Calculated properties

| formula | space group | functional | remark | magnetic moment [μB/atom] |
|---|---|---|---|---|
| AgCl₇Zr | #2 | r²SCAN+rVV10 | - | 0.00 |
| MgScTl | #194 | r2SCAN | the magnetic order is undecided | 0.00 |
| Rh2Se3 | Pbcn | r2SCAN | - | 0.00 |
| Ag₂O₄ScY | #58 | PBE | - | 0.00 |